First-principles data

When AlGa₁₂Y₃ (P4/mmm) is calculated with r2SCAN, the states at the Fermi level is 0.33 per eV per atom. When MgNi3B (Pm-3m) is calculated with r2SCAN, the states at the Fermi level is 0.63 per eV per atom. We ran r2SCAN on Cu4ScSe4 (I-42m) and found that its states at the Fermi level is 0.54 per eV per atom. We ran r2SCAN on CaMg8Ni4 (I4/mmm) and found that its states at the Fermi level is 0.46 per eV per atom. We ran r2SCAN on CuIr₂Mg₆ (P-3m1) and found that its states at the Fermi level is 0.41 per eV per atom. We ran r2SCAN on La3RhC4 (C2/m) and found that its states at the Fermi level is 0.23 per eV per atom. We ran r2SCAN on La2IrAgZn (P21/m) and found that its states at the Fermi level is 0.59 per eV per atom. We ran r2SCAN on TaB₃ (C2/m) and found that its states at the Fermi level is 0.19 per eV per atom. When Cr₂ScCaO₈ (I-4m2) is calculated with r²SCAN+U, the states at the Fermi level is 0.15 per eV per atom. When GaIrBa₂N (P4/mmm) is calculated with r²SCAN+rVV10, the states at the Fermi level is 0.46 per eV per atom. We ran r2SCAN on Ni3RhAs8 (P2/m) and found that its states at the Fermi level is 0.25 per eV per atom. We ran r2SCAN on Zn₅La₄Ge₆ (Cmc2₁) and found that its states at the Fermi level is 0.096 per eV per atom.